First-principles data

## monoclinic ordered In₀.₂Ga₀.₈As (space group Cm)
DFT (r2SCAN) results
mean atomic volume: 23.8 Å^3/atom